Calculated properties

CdAt₂ (space group I4̄2d) was studied in mTASK, where its harmonic average of the effective mass of holes over crystal directions equals 0.847 m₀. BaMnWO₆ (space group P312) was studied in BEEF-vdW, where its harmonic average of the effective mass of holes over crystal directions equals 1.996 m₀ and its maximum site-projected spin moment equals 2.787 μB.